Calculated properties

SnGeSeTe in #26, biaxially strained by +2% in the (100) plane, cell otherwise fixed by rev-vdW-DF2 (remark: doubtful: the gap is so narrow that the bands may be inverted) => electron effective mass m* 0.23 mₑ
In4Se3S in R3m by PBE+D3(BJ) (remark: doubtful: the gap is so narrow that the bands may be inverted) => electron effective mass m* 0.06 mₑ
Ge₂SbS₂I₃ in #63 by rev-vdW-DF2 => electron effective mass m* 0.22 mₑ
W3MoS8 in Imm2, -2% uniaxial strain along [100] by GFN1-xTB (tight binding) => electron effective mass m* 1.11 mₑ
Ga₃AlO₆ in #146, biaxial ε_∥ = -0.8%, (101̄0) plane by DFT-PBEsol => electron effective mass m* 0.28 mₑ
CdBr₂, 2D form by PBE+D3(BJ) => electron effective mass m* 0.62 mₑ
FeRuS₄ in #10 by DFT-PBE => electron effective mass m* 0.59 mₑ
Sn₂ZrHfS₈ in #6 by r2SCAN+D3(BJ) => electron effective mass m* 0.77 mₑ